Task: estimate the r²SCAN result for a neutral Ga antisite on the As site (site 1 of 3) in GaAl5As4Sb2 in P2, monoclinic (24-atom supercell, elemental reference states) (remark: doubtful).
Answer: formation enthalpy 2.48 eV

Task: estimate the HSE06 result for PbAl2ZrO6 in R3, rhombohedral.
Answer: theoretical widest DOS gap near the Fermi level EF 4.326 eV and theoretical highest occupied to lowest unoccupied eigenvalue gap 4.326 eV

Q: What does r2SCAN+D3(BJ)-ATM give for the (010) surface plane of Au6In3Sb2 in P21/c, monoclinic (thickness t = 11.3 Å)?
A: The work function Φ is 4.41 eV.

Task: estimate the HSE06 result for Ta substituting for Zr in ZrAg2 in I4/mmm (1 in 9).
Answer: energy of substitution 1.78 eV

Q: What does r2SCAN+D3(BJ)-ATM give for a neutral Ti vacancy (next to 2 Al, 2 Mo and 8 Ti) in Ti4MoAl3 in Cm (32-atom cell)?
A: The electronic DOS in a window of about ±0.4 eV centered on the Fermi energy is 0.839 states/eV per atom.

Task: estimate the BEEF-vdW result for substitutional N on the O site (next to 1 Mg, 2 Sn and 1 Zn) in MgZn3Sn2O8 in C2/m, monoclinic (substituted fraction x = 1/16) (remark: doubtful: it includes the strain energy of another functional's geometry).
Answer: energy of substitution 4.86 eV

Task: estimate the r²SCAN result for the (110) surface of Ir2CuZn in P4mm (3.8 Å film).
Answer: surface energy 2.34 J/m2

Task: estimate the MACE-MPA-0 (machine-learned potential) result for Co2Hf3Si4 in C2/m, monoclinic (remark: without LO-TO splitting).
Answer: top zone-centre optical mode 438 cm^-1

Q: What does GAM give for substitutional Sb on the Se site (site 1 of 7) in TaMo3Se7Te in P1, triclinic (substituted fraction x = 1/14) (remark: doubtful: it includes the strain energy of another functional's geometry)?
A: The energy of substitution is 1.68 eV.

Task: estimate the HSE06 result for Pd5SnSi in P4/mmm, tetragonal.
Answer: electronic DOS in a window of about ±0.4 eV centered on the Fermi energy 0.157 states/eV per atom

Task: estimate the r²SCAN result for AgSbO2 in P21/m, monoclinic.
Answer: ΔEf -0.97 eV per atom

Task: estimate the GGA-PBEsol result for substitutional Cd on the Ag site (site 3 of 3) in CoAg in P-3m1, trigonal (doped with 16.7% cadmium).
Answer: unit-cell parameter a 2.694 Å, lattice parameter c 26.45 Å, doped-site bond distance d_avg, averaged over the 12 nearest neighbours 2.803 Å and change in average atomic volume 1.597 %

Q: What does r²SCAN give for AgAu3Sn2Ti2Te8 in C2?
A: The ΔEf is -0.24 eV per atom.

Q: What does GGA-PBEsol give for substitutional Zn on the Mg site in MgCe2Si2 in P4/mbm, tetragonal (substituted fraction x = 1/6)?
A: The electronic DOS in a window of about ±0.4 eV centered on the Fermi energy is 3.218 states/eV per atom, the total magnetic moment per cell is 6.575 Bohr magnetons and the largest atomic spin magnetic moment is 0.494 Bohr magnetons.

Task: estimate the GGA-PBEsol result for the (110) surface of MgZrZn2 in Fm-3m (20.7 Å film).
Answer: surface energy 1.34 J/m2

Task: estimate the GGA-PBEsol result for the (110) surface of TaNiGa in I4mm (12.1 Å film).
Answer: work function Φ 4.41 eV